Simulation summary

[r2SCAN meta-GGA] lanthanum copper zinc phosphide La3Cu2Zn2P4 [P-3m1]: La-5d N(E_F) per eV per La atom = 1.72, La-4f N(E_F) per eV per La atom = 0.12, Cu-3d N(E_F) per eV per Cu atom = 0.14, Zn-3d N(E_F) per eV per Zn atom = 0.015, P-3p N(E_F) per eV per P atom = 0.13
[r2SCAN meta-GGA] intermetallic CaCu9Sn2 [P4/mbm]: Ca-3d N(E_F) per eV per Ca atom = 0.39, Cu-3d N(E_F) per eV per Cu atom = 0.11, Sn-5s N(E_F) per eV per Sn atom = 0.039, Sn-5p N(E_F) per eV per Sn atom = 0.59